Calculated properties

Y₂Pt₇Al₁₂ in No. 174 was studied in RPBE (remark: +2.31 eV on another face), where its C adsorption energy minus CH₃ adsorption energy (RPBE) equals 2.02 eV.